DFT results

Within transition-state theory on optB88-vdW//r²SCAN+rVV10 (no better than guessing on published processes), the initial uptake of bis(ethylcyclopentadienyl)ruthenium after the inhibitor butanal (100 Pa; a full layer wherever it stays) on bare W(110) vs. methylated amorphous SiO2 standing in for SiOCH, σ(Si-CH3) = 2.8 nm⁻², σ(OH) = 1.4 nm⁻² (P_prec = 10 Pa) (remark: r2SCAN+rVV10 missed its lab check on sticking probabilities; first steps on ideal surfaces, not a film's selectivity; one patch of a glass that a learned potential made; the slab may have a lower form; this approach missed its lab check on selectivity; uptake on SiOCH may be too high; uptake on W(110) may be too high) is found to have a log10(R_W(110)/R_SiOCH) for uptake at 250 °C of -3.1 and a log10(R_W(110)/R_SiOCH) for uptake at 350 °C of -3.5.